First-principles data

Within r²SCAN, Al3 La3 Rh1 Si2 [P-62m, hexagonal] is found to have an Al 3p electron count per atom (filled states) of 2.0, a centre of gravity of the occupied Al 3p states with respect to the Fermi energy of -3.00 eV, a Si 3p electron count per atom (filled states) of 2.9 and a centre of gravity of the occupied Si 3p states with respect to the Fermi energy of -2.31 eV.

Within r²SCAN+U, Ce1 Cl8 Pb2 Rb1 [P2/m, monoclinic] is found to have a Ce 4f electron count per atom (filled states) of 1.2, an occupied Ce 4f band center relative to the valence band maximum of -0.17 eV, a Cl 3p electron count per atom (filled states) of 5.5 and an occupied Cl 3p band center relative to the valence band maximum of -2.77 eV.